{"formula": "α-cristobalite SiO2(101) with 4.9 single silanols per nm²", "case": "N atom (in C10H25HfN2O; bonded to 2 C and Hf; one of 2 alike) of the adsorbed product of the step O-Hf(NEtMe)3* + tBuOH → O-Hf(NEtMe)2(OtBu)* + HNEtMe (earlier: Hf(NEtMe)4 binds at O-H and loses NEtMe as HNEtMe), coverage 0.61 per nm²", "xc": "PBEsol ΔSCF on r2SCAN+rVV10 geometries", "remark": "its lab check passed, but had no case like this; the product may have lower forms", "N 1s XPS peak position on a binding-energy scale zeroed at the adsorbate-free surface's vacuum level and calibrated with one measured line [eV]": 402.80}
{"formula": "TiN(111) slab capped by a complete O plane in place of the next N plane, with one O–H bond per three capping O atoms", "case": "N atom (in N2, which has no bond to the surface; bonded to N; accepting an H bond from O; one of 2 alike) of reacted N2O (split into N2 (with no bond to the surface) and O (on Ti)), adsorbate coverage of 1.08 per nm²", "xc": "r2SCAN ΔSCF on r2SCAN+rVV10 geometries", "remark": "its lab check passed, but had no case like this; an idealized termination; other products may be lower; a charge-transfer final state, so the main line may lie higher", "N 1s XPS peak position on a Fermi-referenced binding-energy scale calibrated with one measured line [eV]": 400.76, "ΔBE(N 1s) vs. the substrate peak [eV]": 3.54, "N 1s XPS shift due to final-state effects, measured from the substrate's own peak [eV]": 1.19}
{"formula": "gaseous bis(1-dimethylamino-2-methyl-2-propoxo)germanium (Ge(dmamp)2)", "case": "N atom (bonded to 3 C and Ge), isolated molecular species", "xc": "PBEsol ΔSCF on r2SCAN+rVV10 geometries", "N 1s CEBE (vs. vacuum, calibrated to one measured line) [eV]": 405.12, "N 1s XPS peak shift in binding energy, referenced to N with 3 bonded H neighbours in NH3 vapour [eV]": -0.40}
{"formula": "Ru(0001) fully covered with fcc-site H", "case": "N atom (bonded to 2 C and Zr; one of 3 alike) of intact adsorbed Zr(NMe2)4, adsorbate coverage of 0.99 per nm²", "xc": "RPBE ΔSCF on r2SCAN+rVV10 geometries", "remark": "its lab check passed, but had no case like this; partly dissociated, with a bond stretched by over 18%; a bond of the surface opens; the hole is probably overscreened in this small cell; a charge-transfer final state, so the main line may lie higher", "N 1s XPS peak position on a Fermi-referenced binding-energy scale calibrated with one measured line [eV]": 397.60}
{"formula": "(0001) face of beta-Si3N4 bearing 6.0 NH2 and 6.0 NH species per square nanometre", "case": "surface N atom (bonded to 2 Si, and to Hf of the adsorbate; 1.5 Å below the adsorbate-free surface's top heavy atom) beside the adsorbed product of the step Hf-N-H* + SiH2Cl2 → Hf-N-SiH2Cl* + HCl (earlier: HfCl4 binds at N-H and loses Cl as HCl, then NH3 replaces the grafted group's Cl with NH2, releasing HCl (three times)), adsorbate coverage of 0.67 per nm²", "xc": "HSE06 ΔSCF on r2SCAN+rVV10 geometries", "remark": "its lab check passed, but had no case like this; the product may have lower forms", "N 1s XPS peak position on a binding-energy scale zeroed at the adsorbate-free surface's vacuum level and calibrated with one measured line [eV]": 399.70, "ΔBE(N 1s) vs. the substrate peak [eV]": -0.74}
{"formula": "clean Mo(110)", "case": "N atom (bonded to 3 C, and to Mo of the surface) of intact adsorbed NMe3, adsorbate coverage of 0.89 per nm²", "xc": "PBEsol ΔSCF on r2SCAN+rVV10 geometries", "remark": "its lab check passed, but had no case like this", "N 1s XPS peak position on a Fermi-referenced binding-energy scale calibrated with one measured line [eV]": 400.46}
{"formula": "OH-terminated m-HfO2(-111) (terminal OH: 2.3 nm⁻², bridging OH: 2.3 nm⁻²)", "case": "N atom (bonded to H and 2 C; donating an H bond to O) of intact adsorbed pyrrole, adsorbate coverage of 0.76 per nm²", "xc": "HSE06 ΔSCF on r2SCAN+rVV10 geometries", "remark": "its lab check passed, but had no case like this", "N 1s XPS peak position on a binding-energy scale zeroed at the adsorbate-free surface's vacuum level and calibrated with one measured line [eV]": 405.17}
{"formula": "F-covered AlN(0001) (3 F per 4 topmost Al)", "case": "surface N atom (bonded to 4 Al; 2.2 Å below the surface's top heavy atom; one of 7 alike)", "xc": "HSE06 ΔSCF on r2SCAN+rVV10 geometries", "remark": "its lab check passed, but had no case like this; the slab has an unscreened polarization field", "N 1s CEBE (vs. vacuum, calibrated to one measured line) [eV]": 403.55}
{"formula": "gaseous (tert-butylimido)tris(dimethylamido)tantalum (Ta(NtBu)(NMe2)3)", "case": "N atom (bonded to 2 C and Ta; one of 3 alike), isolated molecule", "xc": "r2SCAN ΔSCF on r2SCAN+rVV10 geometries", "remark": "its lab check passed, but lacked some of these elements", "N 1s CEBE (vs. vacuum, calibrated to one measured line) [eV]": 403.18, "N 1s XPS peak shift in binding energy, referenced to N with 3 bonded H neighbours in NH3 vapour [eV]": -2.34, "N 1s initial-state shift vs. N bound to 3 H in NH3(g) [eV]": -0.01, "N 1s core-level shift minus its initial-state part, relative to N bonded to 3 H in gas-phase NH3 [eV]": -2.33}
{"formula": "pristine α-Al2O3(0001)", "case": "N atom (bonded to 2 C and Zr) of intact adsorbed Zr(NMe2)4, adsorbate coverage of 0.73 per nm²", "xc": "r2SCAN ΔSCF on r2SCAN+rVV10 geometries", "remark": "its lab check passed, but had no case like this", "N 1s XPS peak position on a binding-energy scale zeroed at the adsorbate-free surface's vacuum level and calibrated with one measured line [eV]": 402.77}
{"formula": "hydroxylated bixbyite In2O3(111), with 3.4 bridging OH per nm²", "case": "N atom (in C6H6N; bonded to H and C, and to In of the surface) of the adsorbed product of the step OH* + aniline → NHPh* + H2O, coverage 0.56 per nm²", "xc": "HSE06 ΔSCF on r2SCAN+rVV10 geometries", "remark": "the product may have lower forms", "N 1s XPS peak position on a binding-energy scale zeroed at the adsorbate-free surface's vacuum level and calibrated with one measured line [eV]": 401.86}
{"formula": "H/Si(100)-(2×1) (1 ML, one H per dimer atom)", "case": "N atom (in C9H24HfN3; bonded to 2 C and Hf; one of 3 alike) of the adsorbed product of the step Si-H* + Hf(NEtMe)4 → Si-Hf(NEtMe)3* + HNEtMe, adsorbate coverage of 0.85 per nm²", "xc": "r2SCAN ΔSCF on r2SCAN+rVV10 geometries", "remark": "its lab check passed, but had no case like this; the product may have lower forms", "N 1s XPS peak position on a binding-energy scale zeroed at the adsorbate-free surface's vacuum level and calibrated with one measured line [eV]": 402.74}